tausonite (strontium titanium oxide)
functional: hybrid DFT (HSE06)
computed smallest direct gap: 3.636 eV
experimental value: smallest direct gap = 3.75 eV (cubic perovskite)

InO8Si2V (I-4m2, #119)
functional: DFT (LDA)
hole mass (harmonic mean over directions): 2.046 m_e

AuBr (P42/ncm), -1.5% uniaxial strain along [100]
functional: PBE0@PBE
computed smallest direct gap: 3.131 eV

intermetallic Mn2PdZn (P4/mmm, #123), (001) biaxial strain, ε = +0.5%
functional: PET-OMat-S (machine-learned potential)
energy relative to the unstrained cell: 0.226 meV/atom
mean in-plane stress, positive in tension: 0.508 GPa